DFT results

## ordered In₀.₈Ga₀.₂As in #160
HSEsol results
formation energy: -0.34 eV per atom

## VWO5 in P212121
r²SCAN+U results
formation energy: -2.27 eV per atom

## Ni₄Co₂Th₂CsSi₄As₂ in #139
DFT (r2SCAN) results
formation energy: -0.67 eV per atom

## Dy2CF2 in P-3m1
DFT (r2SCAN) results
formation energy: -2.73 eV per atom

## Ta₁₆Ca₇TeO₄₈ in #121
r²SCANh results
formation energy: -3.12 eV per atom

## Ni₁₃La₄ in #166
DFT (r2SCAN) results
formation energy: -0.21 eV per atom

## Al₈BiAg₁₅B₈Se₃₂ in #81
r²SCANh results
formation energy: -0.44 eV per atom

## SnPd₂Tb₂ in #127
DFT (r2SCAN) results
formation energy: -0.99 eV per atom

## K2Sn2W3O12 in I213
DFT (r2SCAN) results
formation energy: -2.13 eV per atom

## Cu₂YAs₂ in #164, no spin
r²SCAN+rVV10 results
formation energy: -0.73 eV per atom

## Pt₂BaO₄ in #2
DFT (r2SCAN) results
formation energy: -1.42 eV per atom

## W₂TaN₃ in #152
DFT (r2SCAN) results
formation energy: -0.65 eV per atom